Calculated properties

r2SCAN gives tetragonal (P42/nmc) HfO2 with Mg on 6.25% of the cation sites and compensating vacancies on 3.12% of the O sites (clamped to the polar phase's (111) plane at +2% biaxial strain, in its own lowest orientation, one quasi-random Hf30Mg2O62 cell) (remark: the same calculation in r2SCAN+rVV10 missed its lab check; the tetragonal cell is distorted, and is tetragonal only on average) a mean static dielectric constant at fixed strain of 29.0, a zero-frequency out-of-plane permittivity, strain-clamped, with the fourfold axis roughly 55° from the film normal of 24.3, a lowest principal static κ at fixed strain of 19.6, a middle principal static relative permittivity at fixed strain of 30.2 and a highest principal static relative permittivity at constant strain of 37.1.
PBEsol gives randomly placed interstitial C atoms in NiSi (Pnma) (12.0 per 100 lattice sites, begun on the site that a DFT search chose) (remark: the interstitials may not be on their most stable site; a cell changed shape, which a film might not allow; not fully relaxed) a typical C–C nearest-neighbor distance of 3.50 Å, a typical nearest-neighbor distance from C to Ni of 1.94 Å, a typical nearest-neighbor distance from C to Si of 1.85 Å, a typical Ni–Ni nearest-neighbor distance of 2.59 Å, a typical nearest-neighbor distance from Ni to Si of 2.27 Å and a typical Si–Si nearest-neighbor distance of 2.63 Å.
r2SCAN predicts that a Zn atom (bonded to 4 O; 3.81 Å from the defect) at an O vacancy holding two H (charge 0; as two H on metals; the missing O was bonded to 2 In and 1 Zn; nearest metals In at 2.0 Å, Zn at 2.3 Å, In at 2.4 Å, Ga at 2.8 Å and Ga at 3.4 Å) in a-In–Ga–Zn–O with cation ratio In:Ga:Zn = 3:2:1 (remark: such values missed their lab check; a learned potential made the glass) has a ⁶⁷Zn NMR quadrupolar coupling parameter C_Q of 33.4 MHz and a η (EFG) of 0.48.
HSE06 gives Ti_Hf in monoclinic HfO2 (most stable geometry for each charge state) (remark: the supercell may bias an open shell's anisotropy; not checked against measurements) a thermodynamic transition level ε(+1/0) relative to the valence band maximum at a hydrostatic volumetric strain of -1.5% of 0.331 eV, a thermodynamic transition level ε(+1/0) relative to the valence band maximum at a hydrostatic volumetric strain of +1.5% of 0.329 eV, a defect level E(+1/0) − Ev, (001) biaxial strain of -2% of 0.328 eV, a defect level E(+1/0) − Ev, (001) biaxial strain of +2% of 0.354 eV, a thermodynamic transition level ε(+1/0) relative to the valence band maximum, uniaxial stress along [100] giving -1% strain of 0.335 eV and a thermodynamic transition level ε(+1/0) relative to the valence band maximum, uniaxial stress along [100] giving +1% strain of 0.313 eV.
scalar-relativistic Hartree-Fock predicts that an isolated Ti⁰–Nb⁰ atom pair (b = 0 trajectory on the lowest electronic state found, as a function of relative translational energy) (remark: not checked against measurements) has a minimum interatomic separation R_min in a collision at 3 eV of 1.956 Å, a minimum interatomic separation R_min in a collision at 10 eV of 1.554 Å, a minimum interatomic separation R_min in a collision at 30 eV of 1.301 Å, a minimum interatomic separation R_min in a collision at 100 eV of 1.033 Å, a minimum interatomic separation R_min in a collision at 300 eV of 0.807 Å and a minimum interatomic separation R_min in a collision at 1000 eV of 0.578 Å.
transition-state theory on HSE06-D3(BJ)//r2SCAN+rVV10 with a ωB97M-V cluster correction predicts that the reaction BH3(g) → BH2* + H* (dissociative adsorption) at two bonded surface atoms (bare Ge and bare Ge) on otherwise hydrogen-terminated Ge(110) surface (in-plane supercell area 1.36 nm²) (remark: r2SCAN+rVV10 missed its lab check on barriers) has a log10 k (s⁻¹) for barrier crossing from the initial state of the path, 300 °C of 10.6, a log10 k (s⁻¹) for barrier crossing from the initial state of the path, 400 °C of 10.8 and a log10 k (s⁻¹) for barrier crossing from the initial state of the path, 500 °C of 11.0.
harmonic transition-state theory on rev-vdW-DF2 gives CH3CH(CH3)CH2CH(CH3)CH3(a) → CH3CH(CH3)CH2C(CH3)CH3(a) + H(a) on the Ru(10-11) facet (remark: this method missed its lab check on barriers) a log₁₀ of the forward rate constant kf (s⁻¹) at 200 °C of 7.0, a log₁₀ of the forward rate constant kf (s⁻¹) at 300 °C of 8.0, a log₁₀ of the forward rate constant kf (s⁻¹) at 400 °C of 8.7, a log10 of the backward rate constant in site⁻¹ s⁻¹ at 300 °C and unit coverages of 6.6 and a log10 of the fraction of gas-phase collisions with the surface that lead to reaction at 300 °C of -1.9.
PBEsol + Boltzmann transport with a constant relaxation time gives Ti2Ag (I4/mmm) (r2SCAN structure) (remark: the same calculation in r2SCAN missed its lab check on Hall coefficients for a constant mean free path) an ordinary Hall effect (OHE) coefficient in a weak a-axis magnetic field at 295 K (negative for electrons) of 2.01 ×10⁻¹⁰ m³/C, an initial slope dρ_H/dB of the ordinary Hall resistivity at 295 K for B ∥ c (negative if electron-like) of 2.58 ×10⁻¹⁰ m³/C and a direction-averaged initial slope dρ_H/dB of the ordinary Hall resistivity at 295 K (negative if electron-like) of 2.20 ×10⁻¹⁰ m³/C.